Computed values

Formula, Space group, Case, Theory, Remark, Result, expt.
Fe5Co, P-3m1, under -0.8% of biaxial strain in the (0001) plane ({111} on the underlying cubic axes), DFT-PBE, -, density of electronic states g(E) within roughly 0.4 eV on either side of the Fermi level 1.539 states/eV per atom; DOS spin polarization near EF 4.45 %; maximum spin magnetic moment on a single atom 2.064 μB, -
Ge4Si3C, R3m, "neutral Ge vacancy (site 4 of 4), 32-atom cell", DFT (r2SCAN), -, density of electronic states g(E) within roughly 0.4 eV on either side of the Fermi level 0.167 states/eV per atom, -
Ta3SnS6, P63/mcm, "neutral Sn-on-S antisite, 40-atom cell", vdW-DF2, -, density of electronic states g(E) within roughly 0.4 eV on either side of the Fermi level 0.324 states/eV per atom, -
AlZr2N, "P63/mmc, No. 194", "Sn at the Al position (SnAl), 1/8 substitution", DFT-PBE, -, density of electronic states g(E) within roughly 0.4 eV on either side of the Fermi level 0.377 states/eV per atom, -
TiP-type HfP, -, "neutral P-on-Hf antisite defect (PHf), cell size N_atoms = 32", r2SCAN+D3(BJ)-ATM+SOC, -, density of electronic states g(E) within roughly 0.4 eV on either side of the Fermi level 0.275 states/eV per atom, -
CaMn2Si4O12, C2, "neutral O vacancy (site 3 of 6), 38-atom cell", DFT-PBEsol, -, density of electronic states g(E) within roughly 0.4 eV on either side of the Fermi level 0.097 states/eV per atom; DOS spin polarization near EF 99.84 %; net spin magnetic moment per cell 16 μB; maximum spin magnetic moment on a single atom 3.217 μB, -
Bi2Ni2BaO8, "R-3, No. 148", -, DFT-PBE, -, density of electronic states g(E) within roughly 0.4 eV on either side of the Fermi level 0.399 states/eV per atom; DOS spin polarization near EF 44.43 %; maximum spin magnetic moment on a single atom 0.644 μB, -
ZrTi5N6, P-3m1, -, DFT-PBEsol, -, density of electronic states g(E) within roughly 0.4 eV on either side of the Fermi level 0.384 states/eV per atom, -
Al3AuLa, "I4mm, No. 107", "neutral N at an interstitial site (N(i)), cell size N_atoms = 25", PBE+D3, -, density of electronic states g(E) within roughly 0.4 eV on either side of the Fermi level 0.337 states/eV per atom, -
ordered Zr0.5Ti0.5N, "Cmmm, No. 65", "neutral missing Ti atom (VTi) (site 2 of 2), cell size N_atoms = 32", DFT (LDA), -, density of electronic states g(E) within roughly 0.4 eV on either side of the Fermi level 0.357 states/eV per atom, -
ZrHfCN, "R3m, No. 160", "P at the C position (PC), 1/7 substitution", DFT-PBE, -, density of electronic states g(E) within roughly 0.4 eV on either side of the Fermi level 0.252 states/eV per atom, -
Ni2YSi2, "I4/mmm, No. 139", "neutral missing Y atom (VY), cell size N_atoms = 25", DFT-PBEsol, -, density of electronic states g(E) within roughly 0.4 eV on either side of the Fermi level 0.634 states/eV per atom, -
Nb5Se4, "I4/m, No. 87", "neutral missing Nb atom (VNb) (12-fold site), cell size N_atoms = 27", GFN1-xTB (tight binding), -, density of electronic states g(E) within roughly 0.4 eV on either side of the Fermi level 1.593 states/eV per atom, -
Hg2Mg3Li3, "P-6m2, No. 187", -, RPBE+D3, doubtful, density of electronic states g(E) within roughly 0.4 eV on either side of the Fermi level 0.335 states/eV per atom, -
ordered Ta0.5Nb0.5S4, "P422, No. 89", -, WC, doubtful, density of electronic states g(E) within roughly 0.4 eV on either side of the Fermi level 0.245 states/eV per atom, -
TiSSe, "P3m1, No. 156", "neutral missing Se atom (VSe), cell size N_atoms = 27", PBE+D3(BJ), -, density of electronic states g(E) within roughly 0.4 eV on either side of the Fermi level 0.388 states/eV per atom, -
IrRu3O8, "P2/m, No. 10", "N at the O position (NO) (site 4 of 4), 12.5% N-doped", DFT (r2SCAN), -, density of electronic states g(E) within roughly 0.4 eV on either side of the Fermi level 0.515 states/eV per atom, -
Mg3Cd4, C2/m, -, optB86b-vdW, -, density of electronic states g(E) within roughly 0.4 eV on either side of the Fermi level 0.363 states/eV per atom, -
NaFe4Sb12, Im-3, -, DFT-PBEsol, -, density of electronic states g(E) within roughly 0.4 eV on either side of the Fermi level 0.714 states/eV per atom; DOS spin polarization near EF -56.79 %; maximum spin magnetic moment on a single atom 0.746 μB, "ordered moment 0.6 μB (filled skutterudite, powder, for Fe, 2 K, neutron diffraction)"
VWS2Se2, "P3m1, No. 156", "Sb at the W position (Sb(W)), 1/4 substitution", DFT (LDA), -, density of electronic states g(E) within roughly 0.4 eV on either side of the Fermi level 0.527 states/eV per atom; DOS spin polarization near EF -9.63 %; net spin magnetic moment per cell 1.932 μB; maximum spin magnetic moment on a single atom 0.491 μB, -
CrMn2GaN, Pmm2, "Ti substituting for Cr (site 2 of 2), 25% Ti", DFT (LDA), -, density of electronic states g(E) within roughly 0.4 eV on either side of the Fermi level 0.989 states/eV per atom; DOS spin polarization near EF 3.68 %; net spin magnetic moment per cell 6.306 μB; maximum spin magnetic moment on a single atom 0.868 μB, -
TiSn2SSe5, Cm, -, PBE+D3(BJ), -, density of electronic states g(E) within roughly 0.4 eV on either side of the Fermi level 0.291 states/eV per atom, -
TaNbMo2Ir4Si4, Pm, -, DFT-PBE, -, density of electronic states g(E) within roughly 0.4 eV on either side of the Fermi level 0.510 states/eV per atom; DOS spin polarization near EF 2.69 %; maximum spin magnetic moment on a single atom 0.425 μB, -
AgAu3Pt, "P1, No. 1", -, DFT-PBEsol, -, density of electronic states g(E) within roughly 0.4 eV on either side of the Fermi level 0.347 states/eV per atom; ΔE_mix vs. C2/m Au4Ag and C2/m Pt4Ag 9.369 meV per atom, -
Si2CGe, P-4m2, "Al substituting for Si (next to 4 C), 25% Al", TPSS, -, density of electronic states g(E) within roughly 0.4 eV on either side of the Fermi level 0.141 states/eV per atom, -
Mo3WTaP5, "P3m1, No. 156", "neutral Mo-on-P antisite defect (MoP) (site 4 of 5), cell size N_atoms = 30", DFT-PBEsol, -, density of electronic states g(E) within roughly 0.4 eV on either side of the Fermi level 0.406 states/eV per atom, -
GaAg2Li, "Fm-3m, No. 225", -, DFT-PBE, "doubtful: the k-mesh, or the interpolation on it, may be too coarse", density of electronic states g(E) within roughly 0.4 eV on either side of the Fermi level 0.254 states/eV per atom, -
Mo6IrAu, Pm-3, -, RPBE, "doubtful: the average over energy may be far from the value at the Fermi level itself, and can even change the other way", density of electronic states g(E) within roughly 0.4 eV on either side of the Fermi level 1.034 states/eV per atom, -
PtTiSe3Te, -, isolated sheet, DFT-PBEsol, -, density of electronic states g(E) within roughly 0.4 eV on either side of the Fermi level 0.238 states/eV per atom, -
In2AlP2Sb, P3m1, -, DFT-PBE, -, density of electronic states g(E) within roughly 0.4 eV on either side of the Fermi level 0.075 states/eV per atom, -
A15 GaNb3, -, -, r2SCAN+rVV10, -, density of electronic states g(E) within roughly 0.4 eV on either side of the Fermi level 1.210 states/eV per atom, -
GeSb2Te4, "R-3m, No. 166", "Mg at the Sb position (MgSb), 1/8 substitution", DFT-PBE, -, density of electronic states g(E) within roughly 0.4 eV on either side of the Fermi level 0.379 states/eV per atom, -